Simulation summary

HSE gives the complex formed by a C substitutional and a Sb substitutional (CSi–SbSi) in diamond cubic silicon (charge 0, spin 1/2, about C3v symmetry, nucleus: Si with 4 Si at 2.35 to 2.37 Å, 3.49 Å from the atom with the most spin, mean of 3 alike) (remark: the isotropic part lacks core polarization) an isotropic hyperfine interaction with the ²⁹Si nucleus of -12.4 MHz and an anisotropic ²⁹Si hyperfine constant b (A∥ = a + 2b) of -0.85 MHz.